Sr2LaMg (No. 99) | r²SCAN | volume 43.2 Å³/atom
VW2Mo (No. 123) | r²SCAN | volume 15.1 Å³/atom
Ba3Sr2Ca4Mg3Si6O24 (No. 143) | r²SCAN | volume 12.6 Å³/atom
C10H10Cl2N6O2Zn (No. 11) | r²SCAN+rVV10 | volume 10.6 Å³/atom